* hydroxylated α-cristobalite SiO2(101) (single silanols, 4.9 OH/nm²), O atom (in C9H17N2O3Ti; bonded to O and C; accepting an H bond from O) of the adsorbed product of the step O-Ti(C5H5)(NMe2)2* + O3 → O-Ti(NMe2)2(C5H5O3)* (earlier: TiCp(NMe2)3 binds at O-H and loses NMe2 as HNMe2), coverage 0.61 × 10¹⁴ cm⁻²: r2SCAN on r2SCAN+rVV10 geometries (remark: the product may have lower forms) Q_Bader of O (ground state) -0.57 e
* clean monoclinic HfO2(-111) surface, O atom (in C12H10Co2O6; bonded to C, and to Hf of the surface; O-C 1.25 Å, O-surface Hf 2.14 Å) of reacted dicobalt hexacarbonyl tert-butylacetylene (rearranged), coverage 0.76 × 10¹⁴ cm⁻²: r2SCAN on r2SCAN+rVV10 geometries (remark: other products may be lower) Q_Bader of O (ground state) -1.25 e
* rutile TiO2 (space group P42/mnm), Ta on Ti's site, charge +1, atom: O with 1 Ta at 1.97 Å and 2 Ti at 2.00 Å, 2.0 Å from the defect: r2SCAN QTAIM atomic charge of O in the ground state -1.20 e, defect-induced change in the Bader charge on oxygen -0.03 e
* rock salt magnesium oxide, Sc-Ga pair (Sc_{Mg}–Ga_{Mg}), net charge 0 e: r2SCAN average Bader charge of 2 O atoms 1.8 Å from the defect center -1.58 e, average Bader charge of 4 Mg atoms 2.6 Å from the defect center 1.68 e, average Bader charge of 2 O atoms 2.6 Å from the defect center -1.61 e, average Bader charge of 2 O atoms 2.7 Å from the defect center -1.63 e, average Bader charge of 2 O atoms 3.3 Å from the defect center -1.61 e, average Bader charge of 2 O atoms 3.4 Å from the defect center -1.63 e
* hydroxylated α-Al2O3(0001) surface with 15.3 bridging OH groups per nm², O atom (in Cl2OV; bonded to V; accepting an H bond from O) of the adsorbed product of the step O-H* + VOCl3 → O-VOCl2* + HCl, coverage 0.73 × 10¹⁴ cm⁻²: r2SCAN on r2SCAN+rVV10 geometries (remark: the product may have lower forms) Q_Bader of O (ground state) -0.73 e
* hydroxyl-terminated hexagonal La2O3(0001) with a surface OH density of 10.0 nm⁻², O atom (in CHO2; bonded to C, and to La of the surface; accepting an H bond from O) of the adsorbed product of the step OH* + HCOOH → O2CH* + H2O, coverage 0.83 × 10¹⁴ cm⁻²: r2SCAN on r2SCAN+rVV10 geometries (remark: one of several forms of this termination; the surface is metastable, as it has a lower form; the product may have lower forms) Q_Bader of O (ground state) -1.26 e
* HfZrO4 (HZO) (space group Pc), Y-Mg pair (Y_{Hf}–Mg_{Hf}), polar orthorhombic phase, alternating Hf/Zr (001) layers, charge state -1: r2SCAN Bader charge of one O atom 1.6 Å from the defect center -0.75 e, Bader charge of one O atom 2.0 Å from the defect center -1.34 e, Bader charge of one O atom 2.3 Å from the defect center -1.35 e, Bader charge of one O atom 2.5 Å from the defect center -1.37 e, Bader charge of one O atom 2.6 Å from the defect center -1.33 e, Bader charge of one O atom 2.7 Å from the defect center -1.33 e
* surface-hydroxylated bixbyite-structured In2O3(111) bearing 3.4 bridge-bonded OH per nm², surface O atom (bonded to H and In, and to In of the adsorbate; 0.7 Å above the adsorbate-free surface's top heavy atom) beside the adsorbed product of the step O-H* + InMe3 → O-InMe2* + CH4, coverage 0.56 × 10¹⁴ cm⁻²: r2SCAN on r2SCAN+rVV10 geometries (remark: the product may have lower forms) Q_Bader of O (ground state) -1.30 e, Bader charge on O in the core-hole state, including the charge of the hole -0.80 e